compound	space group	case	method	remark	calculated E_g [eV]
Sc2InS	-	(11-20) surface slab, ~9 Å thick, indexed on the ordered crystal's axes, outermost S replaced by Te	MS-PBEl	-	0.00
RhNi3	Pm-3m	(111) face, thickness t = 4.1 Å	HSE06	-	0.00
Pd6Cu2Ge	P-62m	-	PBEsol	-	0.00
SrScIn	-	(100) surface slab, ~7 Å thick, indexed on the ordered crystal's axes, outermost In replaced by Sn	HSEsol	-	0.00
ordered Mg0.25Hg0.25Zn0.5S	Cm	-	PBE0	-	2.70
Ru2CuAl3	Cmmm	(010) face, thickness t = 12.5 Å	HSE06	-	0.00
ordered Hf0.5Zr0.5Ga	I4_1md	(110) face, thickness t = 6.8 Å	TM	-	0.00
Ru4Ir4Co	I4/mmm	(100) face, thickness t = 8.0 Å	r²SCAN	-	0.00
Hf6ZnSn2	P-62m	-	r²SCAN	-	0.00
dittmarite-type KH2MnPO5	-	(100) face, thickness t = 5.7 Å	HSE06	not the ground state	4.17
Ca3Mg4La	P4/mmm	(110) face, thickness t = 5.5 Å	r²SCAN	-	0.00
Y3PdAg2	P-3m1	-	HSE06	-	0.00